Task: estimate the HSE06-D3(BJ)//r²SCAN+rVV10 result for a neutral S atom on N's site in H-covered GaN(0001) (H on three top atoms in four, 1.05 nm² cell) (remark: r2SCAN+rVV10 missed its lab check; the polar slab has an unscreened field; the reference has a trapped carrier, so it depends on that one's depth).
Answer: subsurface segregation energy from layer 6 to layer 2, negative if favored -1.63 eV and segregation energy from the sixth to the fourth atomic layer, negative if favourable -0.54 eV

Task: estimate the HSE06-D3(BJ)//r²SCAN+rVV10 result for a neutral Se atom on Ge's site in hydrogen-terminated Ge(110) surface (1.36 nm² supercell) (remark: r2SCAN+rVV10 missed its lab check; includes a rearrangement of the surface).
Answer: subsurface segregation energy from layer 6 to layer 2, negative if favored -0.54 eV